Computed values

formula & symmetry & functional & log moment slope with log volume & hydrostatic bulk modulus [GPa] \\
\hline
hexagonal Sc₆AlSb₂ & No. 189 & r2SCAN & 0.29 & 72.9 \\
Mn2Rh5SiB2 & P4/mbm & r2SCAN & 0.32 & 233 \\
hexagonal TaNi₇ & No. 187 & r2SCAN & 4.08 & 228 \\
monoclinic Fe₅Co₂ & No. 12 & r2SCAN & 0.48 & 190 \\
trigonal Ba₂Ni₃ & No. 164 & r²SCAN+rVV10 & 0.25 & 28.6 \\
orthorhombic Cr₂C & No. 58 & r2SCAN & 2.48 & 124 \\
orthorhombic Ti₂Ge & No. 62 & r2SCAN & 4.95 & 127 \\
tetragonal VMnGa & No. 107 & r2SCAN & 1.17 & 103 \\
tetragonal FePt₆Cu & No. 123 & r2SCAN & 0.71 & 246 \\
orthorhombic La₃Zn₈ & No. 71 & r2SCAN & -0.37 & 64.7 \\
orthorhombic Mn₂Zn₅Ga & No. 55 & r2SCAN & 0.82 & 91.6 \\
LaCoNiSi2 & I-4m2 & r2SCAN & 0.72 & 120 \\